{"compound": "calcium indium oxide (Ca6In2O)", "space_group": "Fm-3m, No. 225", "method": "DFT (LDA)", "D(E) averaged from about 0.2 eV below to about 0.2 eV above EF [states/eV per atom]": 1.089}
{"compound": "Pb3Cl4Br2", "space_group": "P-3m1, No. 164", "method": "DFT (LDA)", "atomic volume [Å³ per atom]": 27.8}
{"compound": "Cs2Te3", "space_group": "Cmc21", "system": "+2% uniaxial strain along [100]", "method": "DFT-r2SCAN", "atomic volume [Å³ per atom]": 47.5}
{"compound": "sodium tin chloride (NaSnCl3)", "space_group": "Cm, No. 8", "method": "DFT-PBEsol", "bulk modulus B0 [GPa]": 15}
{"compound": "tantalum silicide (Ta5Si3)", "space_group": "I4/mcm, No. 140", "system": "cell parameters taken from Pu5Si3", "method": "BLYP+SOC", "D(E) averaged from about 0.4 eV below to about 0.4 eV above EF [states/eV per atom]": 0.618}
{"compound": "tantalum vanadium titanium selenide (TaVTi2Se8)", "space_group": "P-1, No. 2", "method": "optB88-vdW", "remark": "doubtful: it includes the strain energy of another functional's geometry", "formation energy from the elements [eV/atom]": -1.02}
{"compound": "manganese chloride (MnCl2)", "space_group": "P4/nbm, No. 125", "method": "optB88-vdW", "magnetic moment per atom [Bohr magnetons per atom]": 0.00}
{"compound": "ordered Mg0.5Zn0.5S", "space_group": "Pm, No. 6", "method": "DFT-HSE06", "theoretical electronic band gap [eV]": 3.79}
{"compound": "RhNi5Cu4", "space_group": "P4/mmm", "method": "PBEsol+SOC", "theoretical electronic band gap [eV]": 0.00}
{"compound": "CdI2-type SiS2", "system": "shear strain of +6.75% between the [0001] and [11-20] directions", "method": "DFT-PBEsol", "theoretical electronic band gap [eV]": 1.22}
{"compound": "Mg2ZnCdSeTe3", "space_group": "Pm", "method": "DFT-HSE06", "density [g cm⁻³]": 4.596, "average distance from each atom to its closest neighbor [angstrom]": 2.648, "lattice parameter a [angstrom]": 7.227, "lattice parameter b [angstrom]": 4.439, "cell parameter along the c axis [angstrom]": 7.751, "conventional unit-cell parameter β [deg]": 90.11}
{"compound": "GaB3N3P", "space_group": "Imm2, No. 44", "method": "rev-vdW-DF2", "atomic volume [Å³ per atom]": 15.2}
{"compound": "terbium platinum arsenide (TbPtAs)", "space_group": "P42/mmc, No. 131", "method": "SevenNet-0 (machine-learned potential)", "atomic volume [Å³ per atom]": 22.5}
{"compound": "Cs2SnCl3Br", "space_group": "I4mm, No. 107", "method": "DFT-PBEsol", "elastic stiffness coefficient c13 [GPa]": 8.26, "elastic stiffness coefficient c33 [GPa]": 32.31, "elastic stiffness coefficient c44 [GPa]": 3.71, "Poisson's ratio from the Hill-averaged bulk and shear moduli": 0.327, "vL (polycrystal) [km/s]": 2.752, "speed of sound (shear waves, polycrystal) [km/s]": 1.397}
{"compound": "Hf2NbS5Te", "space_group": "P3m1, No. 156", "method": "rVV10", "D(E) averaged from about 0.2 eV below to about 0.2 eV above EF [states/eV per atom]": 0.409, "modulus of rigidity (Hill average) [GPa]": 23.21, "Young's modulus (Voigt–Reuss–Hill average) [GPa]": 57.92, "elastic stiffness coefficient c11 [GPa]": 111.7, "elastic stiffness coefficient c12 [GPa]": 24.31, "elastic stiffness coefficient c13 [GPa]": 14.40}
{"compound": "chromium oxide (CrO2)", "space_group": "R3m, No. 160", "system": "cell parameters taken from MoO2", "method": "vdW-DF-cx", "D(E) averaged from about 0.2 eV below to about 0.2 eV above EF [states/eV per atom]": 0.293, "Fermi-surface average of vF [10⁵ m/s]": 2.250, "elastic stiffness coefficient c33 [GPa]": 5.02, "Poisson's ratio from the Hill-averaged bulk and shear moduli": 0.096}
{"compound": "Ir2Ni", "space_group": "Fmmm", "method": "DFT-r2SCAN", "D(E) averaged from about 0.4 eV below to about 0.4 eV above EF [states/eV per atom]": 1.167}
{"compound": "intermetallic Ba2IrPdIn4", "space_group": "Amm2, No. 38", "method": "PET-OMat-S (machine-learned potential)", "bulk modulus B0 [GPa]": 43}
{"compound": "Ga2AlBP3Sb", "space_group": "P3m1", "system": "+1.5% biaxial strain in the (0001) plane", "method": "DFT-r2SCAN", "ε⊥ (normal to the (0001) plane) [%]": -0.565}
{"compound": "Rh2Zn3Pt3", "space_group": "C222", "method": "OFR2", "remark": "doubtful: it includes the strain energy of another functional's geometry", "formation energy from the elements [eV/atom]": -0.28}
{"compound": "ordered W0.75Mo0.25Se2", "space_group": "P-6m2, No. 187", "method": "r²SCAN+D3(BJ)", "formation energy from the elements [eV/atom]": -0.65}
{"compound": "LuFeSi", "space_group": "P4/nmm", "method": "MACE-MPA-0 (machine-learned potential)", "elastic stiffness coefficient c44 [GPa]": 60.02, "Poisson's ratio from the Hill-averaged bulk and shear moduli": 0.302, "vL (polycrystal) [km/s]": 5.061, "speed of sound (shear waves, polycrystal) [km/s]": 2.694, "elastic Debye temperature θD [K]": 349.1}
{"compound": "B19 TiPd", "system": "uniaxially strained by +0.5% along [001]", "method": "DFT-r2SCAN", "D(E) averaged from about 0.2 eV below to about 0.2 eV above EF [states/eV per atom]": 1.034, "Fermi-surface average of vF [10⁵ m/s]": 3.247, "ΔE vs. the undeformed cell [meV atom⁻¹]": 0.147, "σ_uniaxial (tensile > 0) [GPa]": 0.859}
{"compound": "cesium silver oxide (CsAgO2)", "space_group": "Pmmm, No. 47", "method": "MGGAC", "remark": "doubtful", "hole effective mass mh* harmonically averaged over directions [m0]": 2.055}
{"compound": "Y2S2Se", "space_group": "R-3m, No. 166", "system": "cell parameters taken from Bi2S2Se", "method": "rev-vdW-DF2", "bulk modulus B0 [GPa]": 24}
{"compound": "zirconium titanium vanadium sulfide (Zr2TiVS8)", "space_group": "P-3m1, No. 164", "system": "at 4 gigapascals", "method": "rev-vdW-DF2", "maximum local spin moment [Bohr magnetons]": 1.076}
{"compound": "F", "space_group": "Fmmm", "system": "at 4 GPa", "method": "TASK", "theoretical electronic band gap [eV]": 3.60}
{"compound": "AlGeSb", "space_group": "P-3m1, No. 164", "method": "DFT-r2SCAN", "D(E) averaged from about 0.2 eV below to about 0.2 eV above EF [states/eV per atom]": 0.061}
{"compound": "barium cadmium titanium selenide (BaCdTiSe4)", "space_group": "P21/m, No. 11", "method": "DFT-r2SCAN", "atomic volume [Å³ per atom]": 29.4}
{"compound": "vanadium gallium carbide (V6Ga2C)", "space_group": "I4/mmm, No. 139", "method": "optPBE-vdW", "atomic volume [Å³ per atom]": 13.0}
{"compound": "intermetallic VRh3", "space_group": "Pm-3m, No. 221", "method": "vdW-DF-C09", "bulk modulus B0 [GPa]": 285}
{"compound": "zirconium sulfide (ZrS2)", "system": "2D slab", "method": "MS2", "electron effective mass [m0]": 0.54}